Simulation summary

[HSEsol] Rh3V2(001) slab [Immm], thickness t = 20.6 Å (remark: doubtful: it includes the strain energy of another functional's geometry): surface energy σ = 2.48 J m⁻²